crystal; space group; case; theory; remark; result; experiment
fcc Ag; -; -; PBE; -; "electronic density of states near the Fermi level (within about 0.2 eV) 0.259 states/eV per atom; mean carrier speed at the Fermi energy 14.42 10⁵ m/s"; -
Zr2Co2BiSb (zirconium cobalt bismuth antimonide); P-4m2, No. 115; -; LDA; doubtful: it includes the strain energy of another functional's geometry; mixing energy relative to ZrCoBi and ZrCoSb in the F-43m structure 3.107 meV atom⁻¹; -
beta-InSe; -; atomically thin sheet, 3-layer; PBEsol+D3; -; CBM effective mass 0.14 m_e; -
Li2BaMgAsPO8; P3, No. 143; -; MACE-MPA-0 (machine-learned potential); -; "transverse elastic wave velocity in the polycrystal 3.537 km/s; θD^el 510.1 K"; -
Li15Si4 (lithium silicide); I-43d, No. 220; neutral vacancy on the Si sublattice (V_Si), 38-site supercell, μ_Li at the Li-rich limit; PBE; -; formation energy E_f -0.01 eV; -
ScSbTe3; -; Pb substituting for Sc (Pb_Sc) in a sheet, 1 out of 4; revTPSS; doubtful; vacuum work function 5.34 eV; -
CoCuSi2 (cobalt copper silicide); Pmn21, No. 31; (010) surface plane, film thickness 15.5 Å; PBEsol; -; calculated Eg 0.00 eV; -
WRuSi (tungsten ruthenium silicide); P31m, No. 157; As substituting for Si (As_Si) (3-fold site), 1 out of 9; PBEsol; doubtful: the average over energy may be far from the value at the Fermi level itself, and can even change the other way; electronic density of states near the Fermi level (within about 0.4 eV) 0.840 states/eV per atom; -
TiSnS4 (titanium tin sulfide); C2/m, No. 12; -; optB86b-vdW; -; electronic density of states near the Fermi level (within about 0.2 eV) 0.174 states/eV per atom; -
Sn2Pb5GeTe2Se6; Cm, No. 8; -; r2SCAN+rVV10; -; calculated Eg 1.00 eV; -
Sn3STe2; P-3m1, No. 164; neutral Te antisite on the S site (Te_S), vs. pure elements, 24 atoms/cell; LAK; doubtful: it includes the strain energy of another functional's geometry; formation energy E_f 0.89 eV; -
AuPS4(100) surface; I-4, No. 82; film thickness 13.1 Å; vdW-DF-cx; doubtful: it includes the strain energy of another functional's geometry; surface energy per unit area -0.10 J m-2; -
Li2CrF6 (lithium chromium fluoride); P42/mnm, No. 136; (100) surface plane, film thickness 4.6 Å; PBE+U; -; conduction band minimum below the vacuum level 7.53 eV; -
Mn2Fe3 intermetallic; -; film, in (100) orientation,, approximately 10 Å thick, {211} in cubic notation, with chromium replacing the outermost manganese; LDA; doubtful; vacuum work function 4.54 eV; -
CsBaSb4 (cesium barium antimonide); Pm, No. 6; neutral B interstitial defect (B_i), vs. pure elements, 36 atoms/cell; LDA; doubtful: it includes the strain energy of another functional's geometry; formation energy E_f 2.03 eV; -
beta-Si3N4; -; neutral Si self-interstitial (Si_i), 28-atom simulation cell; PBE0@PBE; doubtful; calculated largest spacing between adjacent energy levels near the Fermi level 2.583 eV; undoped Si3N4 (amorphous): band gap = 5.0 eV (298 K)
BaPbZr2O6 (barium lead zirconium oxide); Pmm2, No. 25; -; BLYP; -; formation energy from the elements -3.18 eV per atom; -
CrMnB8 (chromium manganese boride); C2/m, No. 12; (100) surface plane, film thickness 8.1 Å; PBE; -; "⟨dNN⟩ 1.778 Å; z_max − z_min of the slab's atomic positions 7.096 Å; separation of the closest pair of atoms 1.629 Å"; -
alpha-Ga2O3; R-3c; (0001) surface, 4.5 Å film; HSE06@PBE; -; calculated direct band gap 4.134 eV; bulk Ga2O3 (corundum, R-3c): smallest direct gap = 5.32 eV
TiSi2O6; C2/c, No. 15; -; rigid-ion Morse (force field); -; volume per atom 11.5 Å3/atom; -
MgInAlO4 (magnesium indium aluminum oxide); R3m, No. 160; -; PBEsol; -; "harmonic mean of the directional hole effective masses 2.551 m_e; VRH shear modulus G 67.33 GPa; E_Hill 178.1 GPa; elastic constant C11 255.4 GPa; elastic constant C12 132.2 GPa"; -
ordered Cs0.25Rb0.75Cl; Im-3m, No. 229; -; vdW-DF-cx; -; "VRH shear modulus G 14.41 GPa; E_Hill 36.11 GPa; highest zone-center phonon frequency of the computed cell 154.8 1/cm; mixing energy relative to RbCl and CsCl in the Pm-3m structure 8.239 meV atom⁻¹; Poisson's ratio (Voigt–Reuss–Hill average) 0.253; longitudinal sound speed in the polycrystalline material 3.443 km/s"; -
Ru5Rh2 intermetallic; C2/m, No. 12; Ir substituting for Rh (Ir_Rh), 1 out of 10; r2SCAN; -; electronic density of states near the Fermi level (within about 0.4 eV) 1.021 states/eV per atom; -
MnPdGe (manganese palladium germanide); -; film, in (10-10) orientation,, around 10 angstroms thick, outermost palladium swapped out for platinum; PBEsol; -; vacuum work function 4.76 eV; -
ZrTiSiGe; Pm; -; PBEsol; -; "unit-cell parameter a 5.199 Å; b-axis length 3.724 Å; c-axis lattice parameter 13.61 Å; β angle of the conventional unit cell 90.14 °"; -
CoMnAs2 (cobalt manganese arsenide); Pmn21, No. 31; (100) surface plane, film thickness 3.4 Å; SevenNet-0 (machine-learned potential); -; surface energy per unit area 0.74 J m-2; -
ordered Sn0.4Ge0.6; Cm, No. 8; In substituting for Ge (In_Ge) (site 6 of 6), 1 out of 18; PBEsol; -; electronic density of states near the Fermi level (within about 0.4 eV) 0.136 states/eV per atom; -
Li3InGa intermetallic; R3m, No. 160; (11-20) surface plane, film thickness 9.2 Å; RPBE; -; vacuum work function 3.42 eV; -
ZrBr (zirconium bromide); R-3m, No. 166; -; PBE+D3(BJ); -; formation energy from the elements -1.18 eV per atom; -
NiAs-type SnCu(10-10) surface; -; film thickness 10.7 Å; LDA; doubtful: it includes the strain energy of another functional's geometry; surface energy per unit area 1.02 J m-2; -
Ag3In intermetallic; P-6m2, No. 187; (11-20) surface plane, film thickness 6.1 Å; r2SCAN+SOC; doubtful; electronic density of states near the Fermi level (within about 0.2 eV) 0.350 states/eV per atom; -
InGaN2; P3m1; (11-20) surface, 6.7 Å film; PBEsol; -; E_vac − E_VBM 5.54 eV; -